DFT results

Q: What does DFT (LDA) give for tetragonal iridium dioxide (IrO2) [P42/mnm]?
A: The formation energy is -1.2 eV per atom.
In experiments on it, the formation enthalpy is -240.16 kJ/mol, or -0.8297 eV/atom (298 K).

Q: What does DFT (PBEsol) give for rosiaite-type calcium metaantimonate?
A: The formation energy is -2.0 eV per atom.

Q: What does DFT (PBEsol) give for trigonal AlGa2As3 [P3m1]?
A: The formation energy is -0.3 eV per atom.

Q: What does DFT (LDA) give for an ultrathin sheet of trigonal WSeTe [P-3m1] (thickness 1 layer) (remark: doubtful: it includes the strain energy of another functional's geometry)?
A: The formation energy is -0.3 eV per atom.

Q: What does DFT (PBE) give for cubic ordered Hf0.75Zr0.25N [Pm-3m]?
A: The formation energy is -1.8 eV per atom.

Task: estimate the DFT (PBE) result for orthorhombic Ti3Co2NiSi3 [Amm2].
Answer: formation energy -0.8 eV per atom

Q: What does MACE-MPA-0+D3(BJ) (machine-learned potential) give for trigonal ordered GaSe0.625S0.375 [P3m1]?
A: The formation energy is -0.6 eV per atom.

Task: estimate the PET-MAD-S 1.6+D3(BJ) (machine-learned potential) result for trigonal MoSTe [P-3m1].
Answer: formation energy -0.6 eV per atom